DFT results

In-Zn-O in the amorphous phase (In:Zn at. ratio 1:1), O atom (bonded to 2 In and 2 Zn at 2.00 to 2.25 Å), quenched sample no. 4, free of defects
functional: LAK on r2SCAN geometries
remark: such values missed their lab check; a learned potential made the glass
quadrupole coupling C_Q of ¹⁷O: -1.00 MHz

O-site N dopant in amorphous InGaZnO (In/Ga/Zn = 3/1/2), O site, d(O–In) = 2.08, 2.16, 2.20, 2.28 Å in the pristine structure
functional: DD-PBE0
remark: a learned potential made the glass; not checked against measurements, and a related check on crystals missed; one site in one model
reaction energy of filling the O vacancy (negative if favourable) (from ½N2, charge 0 when empty and -1 when filled, Fermi level at the conduction band minimum): 0.00 eV
reaction energy of filling the O vacancy (negative if favourable) (from ½N2, charge +2 when empty and -1 when filled, Fermi level at the conduction band minimum): -1.36 eV

amorphous In-Ga-Zn-O (In:Ga:Zn = 1:1:4), In atom (bonded to 5 O; 3.57 Å from the defect) at interstitial H (charge -1; as H on metal; nearest metals Ga at 1.5 Å, Ga at 2.3 Å, Zn at 2.5 Å, Zn at 3.0 Å and Ga at 3.1 Å)
functional: HSE06 on r2SCAN geometries
remark: such values missed their lab check, which had only other elements; a learned potential made the glass; usually not the lowest form at this charge
quadrupole coupling C_Q of ¹¹⁵In: -243 MHz

gaseous (3-aminopropyl)triethoxysilane (APTES), C atom (bonded to 2 H, O and C; one of 3 alike), isolated gas-phase molecule
functional: r2SCAN on r2SCAN+rVV10 geometries
Bader charge of C (ground state): 0.50 e
Bader charge of C (with the core hole, counting its charge): -0.56 e
range of the initial-state C 1s shifts over the like atoms (highest less lowest): 0.23 eV